DFT results

Crystal	Symmetry	Case	Functional	Remark	Result
tetragonal ordered In0.25Ga0.75N	P-4m2	under uniaxial strain of +1.5% in the [100] direction	r2SCAN	-	elastic strain energy 2.072 meV/atom; uniaxial stress (tension positive) 3.633 GPa
orthorhombic HfMoGe	Pnma	+0.5% (010) biaxial strain	SevenNet-0 (machine-learned potential)	-	elastic strain energy 0.260 meV/atom; mean in-plane stress (negative in compression) 0.480 GPa
tetragonal Sr2PtH4	I4/mmm	+1% (001) biaxial strain	optB88-vdW	-	elastic strain energy 0.868 meV/atom; mean in-plane stress (negative in compression) 0.942 GPa
tetragonal BaLaS2F	P4/nmm	-1% (100) biaxial strain	r2SCAN	-	elastic strain energy 1.630 meV/atom; mean in-plane stress (negative in compression) -0.996 GPa
Cd2SeTe	R3m	+1% uniaxial strain along [0001]	r2SCAN	-	elastic strain energy 0.471 meV/atom; uniaxial stress (tension positive) 0.560 GPa
MgSiO3 ilmenite	-	under uniaxial strain of -1.5% in the [1-100] direction	PBEsol	-	elastic strain energy 2.297 meV/atom; uniaxial stress (tension positive) -5.579 GPa
orthorhombic YSc2InN4	Pmmm	+0.75% (010) biaxial strain	r2SCAN	-	elastic strain energy 1.449 meV/atom; mean in-plane stress (negative in compression) 2.792 GPa
D022 VPd3	I4/mmm	+1% biaxial strain in the (001) plane	HSE06	doubtful: the cells may be in different spin or electronic states, so their differences needn't come from the stated change	elastic strain energy -32.55 meV/atom
alpha-PbO2-type SnO2	-	+0.8% (001) biaxial strain	PBEsol	-	elastic strain energy 1.423 meV/atom; mean in-plane stress (negative in compression) 2.359 GPa
tetragonal ordered Sc0.5Ga0.25Al0.25N	P4/mmm	-1.2% (001) biaxial strain	PET-OMat-S+D3(BJ) (machine-learned potential)	-	elastic strain energy 4.317 meV/atom; mean in-plane stress (negative in compression) -5.787 GPa
monoclinic Ag2ZnSiSSe3	Cm	-2.4% (100) biaxial strain	r2SCAN+D3(BJ)	-	elastic strain energy 7.188 meV/atom; mean in-plane stress (negative in compression) -2.017 GPa
rhombohedral KTlI2	R3m	under uniaxial strain of +3% in the [11-20] direction	r2SCAN+SOC	-	elastic strain energy 1.194 meV/atom; uniaxial stress (tension positive) 0.287 GPa
rhombohedral Al2NP	R3m	-2.4% (0001) biaxial strain	LDA	-	elastic strain energy 12.39 meV/atom; mean in-plane stress (negative in compression) -5.340 GPa
orthorhombic ZrSi2C3	Imm2	-3.6% biaxial strain parallel to (100), zero out-of-plane strain	r2SCAN-L	-	elastic strain energy 52.62 meV/atom; mean in-plane stress (negative in compression) -20.37 GPa
InVO4	Cmcm	+1.6% uniaxial strain along [100], other dimensions held	r2SCAN	-	elastic strain energy 2.302 meV/atom; uniaxial stress (tension positive) 3.378 GPa
MgCu2SiSe4	Pmn21	+2.4% uniaxial strain along [010]	r2SCAN	-	elastic strain energy 2.641 meV/atom; uniaxial stress (tension positive) 1.612 GPa
monoclinic ZnGaAlS2O2	C2	-2% (001) biaxial strain	MACE-MPA-0 (machine-learned potential)	-	elastic strain energy 7.056 meV/atom; mean in-plane stress (negative in compression) -3.499 GPa
Rb2CuAgZn2Se4	C2/m	-2.4% uniaxial strain along [100], other dimensions held	PBEsol	-	elastic strain energy 1.844 meV/atom; uniaxial stress (tension positive) -0.985 GPa
tetradymite-type Bi2Se2Te	-	+0.75% (0001) biaxial strain	rVV10	-	elastic strain energy 0.764 meV/atom; mean in-plane stress (negative in compression) 0.513 GPa
orthorhombic V2MoO8	Cmm2	under uniaxial strain of -1.5% in the [010] direction	r2SCAN	-	elastic strain energy 2.021 meV/atom; uniaxial stress (tension positive) -3.177 GPa
cubic KTaO3	Pm-3m	+0.75% (110) biaxial strain	WC	-	elastic strain energy 1.772 meV/atom; mean in-plane stress (negative in compression) 2.972 GPa
tetragonal ordered In0.5Al0.5P	P-4m2	+3% (001) biaxial strain	AM05	-	elastic strain energy 12.75 meV/atom; mean in-plane stress (negative in compression) 2.937 GPa
tetragonal HgPbSe2	P-4m2	+1% (110) biaxial strain	mBEEF	-	elastic strain energy 0.487 meV/atom; mean in-plane stress (negative in compression) 0.245 GPa
trigonal MgBeZnSe3	P3m1	[1-100]–[0001] shear strain: +1.2%	r2SCAN	-	elastic strain energy 0.202 meV/atom; shear stress 0.243 GPa